Q: What does r²SCAN+rVV10 give for La$_4$Ge$_2$AsCl [I4/mmm]?
A: The La–As nearest-neighbor distance is 3.00 Å, the La–Cl nearest-neighbor distance is 3.07 Å and the La–Ge nearest-neighbor distance is 3.07 Å.

Q: What does r2SCAN give for L10-ordered IrMn?
A: The ε″ (interband, 0.5 eV) is 28, the ε″ (interband, 0.75 eV) is 27, the ε″ (interband, 1 eV) is 26, the ε″ (interband, 1.25 eV) is 25, the ε″ (interband, 1.5 eV) is 28 and the ε″ (interband, 2 eV) is 43.